Calculated properties

Compound	Symmetry	System	Theory	Remark	Result
Eu₂STe	No. 123	(110)-oriented surface, d_slab = 6.2 Å	DFT (LDA)	doubtful: it includes the strain energy of another functional's geometry	surface energy per unit area 0.48 J/m2
MoNbSe₄	-	Ga substituting for Nb in a sheet, with 16.7% gallium	DFT (LDA)	doubtful	D(E) averaged from about 0.4 eV below to about 0.4 eV above E_F 0.488 states/eV per atom
RuAl	-	(110) film, film thickness ~8 Å	PW91	-	D(E) averaged from about 0.2 eV below to about 0.2 eV above E_F 0.864 states/eV per atom
Ge₅C₃	No. 8	(010)-oriented surface, d_slab = 8.4 Å	DFT-PBEsol	-	work function φ 4.39 eV